First-principles data

According to SevenNet-l3i5 (machine-learned potential), TaNbW2 (space group F-43m) has a modulus of rigidity (Hill average) of 41.91 GPa, an isotropic Young's modulus in the Voigt–Reuss–Hill (VRH) scheme of 118.9 GPa, a C11 of 301.5 GPa, a C12 of 213.2 GPa, a C44 of 40.46 GPa and a Poisson's ratio (Hill) of 0.418.
According to MACE-MPA-0 (machine-learned potential), monoclinic MgAl2GeO6 (space group C2/c) has a modulus of rigidity (Hill average) of 55.70 GPa, an isotropic Young's modulus in the Voigt–Reuss–Hill (VRH) scheme of 140.8 GPa, a Poisson's ratio (Hill) of 0.264, a longitudinal acoustic velocity (polycrystalline average) of 7.016 km s⁻¹, a polycrystalline transverse sound velocity of 3.975 km s⁻¹ and a θD from elastic constants of 580.8 K.
At the PET-OMat-S (machine-learned potential) level, Cd3ZnTeSe3 (space group Cm) shows a modulus of rigidity (Hill average) of 17.30 GPa, an isotropic Young's modulus in the Voigt–Reuss–Hill (VRH) scheme of 45.83 GPa, a largest normal-mode wavenumber at the simulation cell's Brillouin-zone center of 186.9 cm⁻¹, an alloy formation enthalpy from the I-42m parent compounds Cd3ZnTe4 and Cd3ZnSe4 of 7.871 meV per atom, a Poisson's ratio (Hill) of 0.325 and a longitudinal acoustic velocity (polycrystalline average) of 3.526 km s⁻¹.
According to PET-OMat-S (machine-learned potential), monoclinic CoAl2Si2 (cobalt aluminum silicide) (space group C2/m) has a modulus of rigidity (Hill average) of 49.51 GPa, an isotropic Young's modulus in the Voigt–Reuss–Hill (VRH) scheme of 130.5 GPa, a Poisson's ratio (Hill) of 0.317, a longitudinal acoustic velocity (polycrystalline average) of 6.854 km s⁻¹, a polycrystalline transverse sound velocity of 3.545 km s⁻¹ and a θD from elastic constants of 487.3 K.
According to PET-OMat-S (machine-learned potential), monoclinic KFeAgF6 (potassium iron silver fluoride) (space group C2) has a modulus of rigidity (Hill average) of 14.34 GPa, an isotropic Young's modulus in the Voigt–Reuss–Hill (VRH) scheme of 36.81 GPa, a Poisson's ratio (Hill) of 0.284, a longitudinal acoustic velocity (polycrystalline average) of 3.772 km s⁻¹, a polycrystalline transverse sound velocity of 2.073 km s⁻¹ and a θD from elastic constants of 264.9 K.
At the MACE-MPA-0 (machine-learned potential) level, Ti4MnIr (space group P4/mmm) shows a modulus of rigidity (Hill average) of 55.25 GPa, an isotropic Young's modulus in the Voigt–Reuss–Hill (VRH) scheme of 149.4 GPa, a C11 of 257.9 GPa, a C12 of 129.6 GPa, a C13 of 126.8 GPa and a C33 of 237.0 GPa.
At the rVV10 level, monoclinic ordered BiSbS1.5Te1.5 (space group Pm) shows a modulus of rigidity (Hill average) of 14.81 GPa, an isotropic Young's modulus in the Voigt–Reuss–Hill (VRH) scheme of 37.99 GPa and a Poisson's ratio (Hill) of 0.283.
At the MACE-MPA-0 (machine-learned potential) level, tetragonal TaTiSi (tantalum titanium silicide) (space group P4/mbm) shows a modulus of rigidity (Hill average) of 96.28 GPa, an isotropic Young's modulus in the Voigt–Reuss–Hill (VRH) scheme of 245.0 GPa, a C11 of 315.1 GPa, a C12 of 144.3 GPa, a C13 of 119.0 GPa and a C33 of 240.2 GPa.